r2SCAN predicts that ErFe4Ge2 (space group #58) has a compression modulus of 124 GPa.

r2SCAN gives Sm2InTe (space group Cmcm) a compression modulus of 61 GPa.

r2SCAN gives Co2Ni (space group Pnma) a compression modulus of 218 GPa.

r2SCAN gives Ca3Rh4Sn4 (space group #217) a compression modulus of 94 GPa.